First-principles data

crystal & method & result \\
\hline
Ce(001) on VB(101) (CrB structure) & r2SCAN+rVV10 & work of separation 3.47 J/m²; min(W_sep, 2γ_metal) 2.92 J/m²; wetting angle 0 degrees; interface spacing 2.00 angstrom \\
I41/amd ZrSiO4(100) on I-42d ZnSnAs2(101) & r2SCAN+rVV10 & work of separation 0.54 J/m²; closest atomic contact across the interface 2.07 angstrom; dipole potential step across the interface -0.16 eV \\
CuGaTe2(103) (I-42d) grown on AgGaSe2(103) (I-42d) & r2SCAN+rVV10 & work of separation 1.33 J/m²; minimum atom–atom separation across the interface 2.41 angstrom; potential energy step across the interfacial dipole layer -0.62 eV \\
P-421m BaSe3(100) on P-1 In4Sn3O12(001) & r2SCAN+rVV10 & work of separation 0.93 J/m²; closest atomic contact across the interface 1.82 angstrom; dipole potential step across the interface 0.02 eV \\